Simulation summary

- SiO2-covered Si(001), added Cl atom (bonded to 1 Si at 2.06 Å; 0.8 Å into the amorphous SiO2 from the interface) at a Si dangling bond (backed by three Si, a model of the Pb1 centre) with added Cl (charge 0; at the interface) in a stack: HSE06 (remark: one small model of the interface) IAO-derived net atomic charge q(Cl) in the ground state -0.27 e